Calculated properties

## bare Ir(111) surface, band of the umbrella of CH3 bonded to Pt (the lower in wavenumber of 2 such; 2 modes per cell) at the reacting site after the step Pt(MeCp)Me3 → C9H15Pt* + H* (Pt(MeCp)Me3 dissociates at a C-H bond of the ring's methyl), 1.0 nm² cell
r2SCAN+rVV10 results
remark: such values missed their lab check in r2SCAN+rVV10; the product may have lower forms
ω_harm (lowest mode of the band): 1228 cm-1
harmonic wavenumber of the highest mode in the band: 1234 cm-1

## low-cristobalite SiO2(101) (single-silanol coverage: 4.9 nm⁻²), band of the antisymmetric deformation of CH3 bonded to Al (4 modes per cell) at the reacting site after the step Hf-O-H* + AlMe3 → Hf-O-AlMe2* + CH4 (earlier: HfCl4 binds at O-H and loses Cl as HCl, then H2O replaces the grafted group's Cl with OH, releasing HCl (three times)), 1.6 nm² cell
r2SCAN+rVV10 results
remark: such values missed their lab check in r2SCAN+rVV10; the product may have lower forms
ω_harm (lowest mode of the band): 1434 cm-1
harmonic wavenumber of the highest mode in the band: 1446 cm-1